We ran HSE06 on a neutral Ca-on-Ba antisite (site 1 of 2) in Ba3CaFe2O9 (P-3m1) (30-atom cell) and found that its computed largest E_g near the Fermi energy is 1.897 eV, its computed E_gap (HOMO-LUMO) is 1.897 eV, its net spin magnetization integrated over the cell is 0.000 Bohr magnetons and its maximum spin magnetic moment on a single atom is 2.763 Bohr magnetons.
We ran HLE16 on a neutral Zn vacancy (VZn) (site 2 of 2) in ordered Cd0.25Zn0.75Se0.5Te0.5 (Amm2) (supercell of 32 atoms) and found that its computed largest E_g near the Fermi energy is 1.899 eV and its computed E_gap (HOMO-LUMO) is 0.000 eV.
We ran TPSSh on a neutral Br vacancy in Li2HgBr4 (P-42m) (28-atom cell) and found that its computed largest E_g near the Fermi energy is 1.846 eV, its computed E_gap (HOMO-LUMO) is 0.898 eV, its net spin magnetization integrated over the cell is 1 Bohr magnetons and its maximum spin magnetic moment on a single atom is 0.337 Bohr magnetons.
We ran HSE06 on GaSc2Y2N5 (R3m) and found that its computed largest E_g near the Fermi energy is 1.340 eV and its computed E_gap (HOMO-LUMO) is 1.340 eV.